DFT results

| Crystal | System | Theory | Remark | Reaction energy of the ligand's uptake [eV] |
|---|---|---|---|---|
| α-AlF3(01-12), five-coordinated site | reaction Al(CH3)2* + F* + Al(CH3)3(g) → Al(CH3)3* + AlF(CH3)2(g) at a top Al atom (originally bonded to 5 F), 1.92 nm² slab cell | r2SCAN+rVV10 | not checked against measurements; a state may be metastable; includes a rearrangement of the surface | 0.88 |
| Ag(111) with an adatom | reaction AgI* + PMe3(g) → AgI(PMe3)* at the added Ag atom (originally bonded to 3 Ag), 1.80 nm² cell | rev-vdW-DF2//r2SCAN+rVV10 | not checked against measurements | -1.40 |
| glassy HfF4 | reaction HfCl2* + F* + SiCl4(g) → HfCl3* + SiFCl3(g) at a top Hf atom (originally bonded to 6 F), 1.39 nm² slab cell | ωB97M-V//r2SCAN+rVV10 | not checked against measurements; a state may be metastable; one site of one small amorphous model | -0.10 |
| YF3(010) facet | reaction YH* + F* + H2(g) → YH2* + HF(g) at a top Y atom (originally bonded to 8 F), 1.66 nm² slab cell | rev-vdW-DF2//r2SCAN+rVV10 | not checked against measurements | 2.22 |
| non-crystalline HfO2 with 6.7 F atoms per square nanometre | reaction Hf(acac)* + F* + Sn(acac)2(g) → Hf(acac)2* + SnF(acac)(g) at a top Hf atom (originally bonded to 5 F and 1 O), 1.19 nm² slab cell | HSE06-D3(BJ)//r2SCAN+rVV10 | not checked against measurements; a state may be metastable; crowded by its periodic images; one patch of a glass that a learned potential made; the surface is metastable, as it has a lower form | -0.46 |
| GaN(0001), with three Cl for every four top Ga atoms | reaction Ga* + Cl* + Hacac(g) → Ga(acac)* + HCl(g) at a top Ga atom (originally bonded to 3 N and 2 Cl), 1.05 nm² cell | HSE06-D3(BJ)//r2SCAN+rVV10 | not checked against measurements; the polar slab has an unscreened field | -0.08 |
| bare rutile SnO2(110) | reaction Sn* + CH3COOH(g) → Sn(CH3COO)* + H* (on O) at a top Sn atom (originally bonded to 5 O), 1.29 nm² cell | ωB97M-V//r2SCAN+rVV10 | not checked against measurements; sensitive to the slab's thickness | -3.30 |
| LaF3(0001) facet | reaction La(hfac)* + F* + Hhfac(g) → La(hfac)2* + HF(g) at a top La atom (originally bonded to 9 F), 1.33 nm² slab cell | r2SCAN+rVV10 | not checked against measurements; a state may be metastable | -0.32 |
| fluorinated (0001)-oriented alpha-phase Al2O3, fluorine areal density 10.2×10¹⁴ cm⁻² | reaction Al(Me2amd)* + F* + H(Me2amd)(g) → Al(Me2amd)2* + HF(g) (Me2amd = N,N'-dimethylacetamidinate) at a top Al atom (originally bonded to 3 F and 3 O), rebuilt surface geometry, in-plane cell area 1.37 nm² | HSE06-D3(BJ)//r2SCAN+rVV10 | not checked against measurements; the starting site has a lower form; the surface has many rebuilt forms, and lower ones may exist | -0.39 |
| F-covered monoclinic ZrO2(-111), 18.0 F atoms/nm² | reaction Zr(OCH3)3* + F* + CH3OH(g) → Zr(OCH3)4* + HF(g) at a top Zr atom (originally bonded to already come out onto the surface, 6.4 Å from its site, and has 6 F), rebuilt surface geometry, in-plane cell area 1.33 nm² | HSE06-D3(BJ)//r2SCAN+rVV10 | not checked against measurements; includes a rearrangement of the surface; the surface has many rebuilt forms, and lower ones may exist; the surface is metastable, as it has a lower form | 0.01 |
| fluorinated monoclinic ZrO2(-111), with 18.0 F per nm² | reaction Zr* + F* + SiCl4(g) → ZrCl* + SiFCl3(g) at a top Zr atom (originally bonded to already come out onto the surface, 6.4 Å from its site, and has 6 F), in a rebuilt form of the surface, 1.33 nm² cell | ωB97M-V//r2SCAN+rVV10 | not checked against measurements; the surface has many rebuilt forms, and lower ones may exist; the surface is metastable, as it has a lower form | -0.29 |
| pristine rutile TiO2(110) | reaction Ti* + Hacnac(g) → Ti(acnac)* + H* (on O) (acnac = 4-iminopent-2-en-2-olate) at a top Ti atom (originally bonded to 5 O), 1.15 nm² slab cell | RPBE//r2SCAN+rVV10 | not checked against measurements; a state may be metastable; sensitive to the slab's thickness | 0.08 |
| NiCl2(10-14) facet | reaction Ni(NMe3)* + NMe3(g) → Ni(NMe3)2* at a top Ni atom (originally bonded to 5 Cl), 1.44 nm² slab cell | HSE06-D3(BJ)//r2SCAN+rVV10 | not checked against measurements | 0.13 |
| MgCl2(10-14) | reaction Mg(THF)* + THF(g) → Mg(THF)2* at a top Mg atom (originally bonded to 5 Cl), 1.56 nm² cell | RPBE//r2SCAN+rVV10 | not checked against measurements; a state may be metastable | 0.53 |
| SrF2(111) | reaction Sr* + F* + Si(CH3)3(OCH3)(g) → Sr(OCH3)* + SiF(CH3)3(g) at a top Sr atom (originally bonded to 7 F), 1.29 nm² cell | rev-vdW-DF2//r2SCAN+rVV10 | not checked against measurements | 0.34 |
| β-ZrF4(100) decorated with a single ZrF4 unit | reaction Zr* + F* + Si(CH3)3(OCH3)(g) → Zr(OCH3)* + SiF(CH3)3(g) at the added Zr atom (originally bonded to 6 F), 1.54 nm² slab cell | RPBE//r2SCAN+rVV10 | not checked against measurements; a state may be metastable | -0.13 |
| fluorinated hexagonal wurtzite (P6_3mc) ZnO(10-10) with 11.9 F/nm² | reaction Zn* + CH3CN(g) → Zn(CH3CN)* at a top Zn atom (originally bonded to 4 F and 1 O), 1.34 nm² slab cell | r2SCAN+rVV10 | not checked against measurements; the surface is metastable, as it has a lower form | -1.01 |
| ZnF2(110) facet | reaction Zn* + F* + SiCl4(g) → ZnCl* + SiFCl3(g) at a top Zn atom (originally bonded to 5 F), 1.65 nm² slab cell | HSE06-D3(BJ)//r2SCAN+rVV10 | not checked against measurements | -0.74 |
| (100)-oriented β-ZrF4 surface | reaction Zr(hfac)3* + F* + Hhfac(g) → Zr(hfac)4* + HF(g) at a top Zr atom (originally bonded to 6 F), 1.54 nm² slab cell | r2SCAN+rVV10 | not checked against measurements; a state may be metastable; crowded by its periodic images | 1.15 |
| glassy AlOF | reaction Al* + F* + SiBr4(g) → AlBr* + SiFBr3(g) at a top Al atom (originally bonded to 4 F and 2 O), rebuilt surface geometry, in-plane cell area 1.39 nm² | r2SCAN+rVV10 | not checked against measurements; one site of one small amorphous model | -0.33 |
| MgF2(110) facet | reaction MgH* + F* + H2(g) → MgH2* + HF(g) at a top Mg atom (originally bonded to 5 F), 1.58 nm² slab cell | RPBE//r2SCAN+rVV10 | not checked against measurements; a state may be metastable | 2.23 |
| bare (111) facet of bixbyite-structured In2O3 | reaction In(hfac)2* + Hhfac(g) → In(hfac)3* + H* (on O) at a top In atom (originally bonded to 5 O), 1.78 nm² slab cell | rev-vdW-DF2//r2SCAN+rVV10 | not checked against measurements; a state may be metastable; crowded by its periodic images | -1.07 |
| Ru(0001) with a single adatom | reaction RuCl2(PMe3)* + PMe3(g) → RuCl2(PMe3)2* at the added Ru atom (originally bonded to 3 Ru), 1.57 nm² slab cell | RPBE//r2SCAN+rVV10 | not checked against measurements; a state may be metastable; its electronic state is in doubt | -0.52 |
| fluorinated β-Ga2O3(010), with 11.6 F per nm² | reaction Ga* + TMEDA(g) → Ga(TMEDA)* (TMEDA = tetramethylethylenediamine) at a top Ga atom (originally bonded to 3 F and 2 O), 1.37 nm² cell | RPBE//r2SCAN+rVV10 | not checked against measurements; the surface is metastable, as it has a lower form | -0.25 |